DFT results

| crystal | case | method | remark | result |
|---|---|---|---|---|
| the reaction C2H6* → C2H5* + H* on Ru(10-11) | - | optB88-vdW//rev-vdW-DF2 | not checked against measurements | reaction energy at infinite separation of the adsorbed species -0.31 eV |
| CN overlayer on CsCl-structured RuSi(110) with both Ru and Si exposed | cell cross-section 0.97 nm^2 | rev-vdW-DF2 | not checked against measurements; the surface itself rearranges | mean formation energy per adsorbate at 8.2 per nm², referenced to CH₄(g), NH₃(g) and H₂(g) 2.81 eV |
| L12 scandium trialuminide | Pd-on-Sc substitution | DFT (r2SCAN) | not checked against measurements | trace of the relaxation volume tensor -1.5 Å3; minimum dE_f/dε over defect orientations for biaxial tensile strain in the (001) plane -2 meV/%; largest (most positive or least negative) strain derivative of the formation energy among defect orientations, (001) biaxial tension 44 meV/%; strain derivative of the defect formation energy for uniaxial stress along [100] (tensile strain positive), minimum over defect orientations -20 meV/%; strain derivative of the defect formation energy for uniaxial stress along [100] (tensile strain positive), maximum over defect orientations 18 meV/% |
| SiH₃CH₃ on the Si-terminated PtSi(011) surface (axes b < a < c) | - | detailed balance with unit sticking on rev-vdW-DF2 | this method missed its lab check on binding energies | common logarithm of the desorption rate coefficient k_des in s⁻¹ at 200 °C 12.0; common logarithm of the desorption rate coefficient k_des in s⁻¹ at 300 °C 12.4; common logarithm of the desorption rate coefficient k_des in s⁻¹ at 400 °C 12.6 |
| 6.25 cat.% La-doped ZrO₂ in the m-phase (P21/c) with 1.56% of its O sites vacant for charge balance and the dopants progressively filling adjoining cation layers perpendicular to the b direction of the ferroelectric cell | fully relaxed Zr₃₀La₂O₆₃ supercell | r2SCAN+rVV10 | not checked against measurements | bulk modulus K (VRH) 152 GPa; Hill-averaged shear modulus 86 GPa |
| α-quartz silicon(IV) oxide | complex formed by a F-on-O substitution and a Ge-on-Si substitution, C1-symmetric defect with net charge 0 | RPBE at r2SCAN's lattice | - | d(F–Si) at the defect 1.590 Å |
| gaseous VO(OiPr)⁻ | quartet, anion of: isopropoxooxovanadium | ωB97X-D3(BJ) | - | shortest distance from the central vanadium atom to a ligand oxygen atom 1.639 Å; center-to-ligand d_max(V–O) 1.893 Å; oxygen–vanadium–oxygen angle 140 deg |
| a-InGaZnO₄ (low density, 5.53 g/cc) | Ga atom (bonded to 4 O at 1.84 to 1.92 Å), non-defective cell, melt-quench realization 4 | r2SCAN with semicore states | such values missed their lab check; a learned potential made the glass | ⁷¹Ga QCC (C_Q) 14.8 MHz |
| amorphous indium-zinc oxide (1:3 In:Zn) | O atom (bonded to 1 In and 3 Zn at 1.99 to 2.38 Å), non-defective cell, melt-quench realization 2 | HSE06 on r2SCAN geometries | such values missed their lab check; a learned potential made the glass | ¹⁷O QCC (C_Q) 1.65 MHz |
| Au lattice-matched in-plane to an W(110) substrate | - | r2SCAN+rVV10 | this method missed its lab check on wetting | formation energy per atom of monolayer 1 relative to the unstrained bulk metal (negative = wetting) -0.58 eV; ΔE per atom for adding monolayer 2 from unstrained bulk metal -0.09 eV; ΔE per atom for adding monolayer 3 from unstrained bulk metal 0.03 eV; areal energy cost of depositing the first monolayer from the bulk metal (negative if favorable) -1.32 J/m²; first-layer binding energy per atom with respect to isolated gas-phase atoms (positive if bound) 4.40 eV; E_buried − E_overlayer per film atom, for the first monolayer under the top substrate layer 1.73 eV |
| reaction Ti(N(CH3)2)4* → Ti(N(CH3)2)3* + N(CH3)2* on Si-terminated C54-TiSi2(111) precovered with 17.6 Ti per nm² | cell cross-section 1.82 nm^2 | rev-vdW-DF2 | this method missed its lab check on clean surfaces' barriers; the barrier may be too high, as the path starts above the reactants' lowest state; the program warned about an electronic state | saddle-point energy with respect to the gaseous reactant -2.98 eV |
| amorphous indium-zinc oxide (2:1 In:Zn) | O atom (bonded to 2 In and 2 Zn; 2.85 Å from the defect) at interstitial H (charge -1; as a hydroxyl; nearest metals Zn at 2.6 Å, In at 2.7 Å, In at 2.8 Å, Zn at 2.9 Å and In at 3.1 Å) | LAK on r2SCAN geometries | such values missed their lab check; a learned potential made the glass; it may ionize in a larger cell; metals trap two of the electrons, and in HSE06 such forms are almost never as stable as charge +1 | ¹⁷O QCC (C_Q) 1.14 MHz |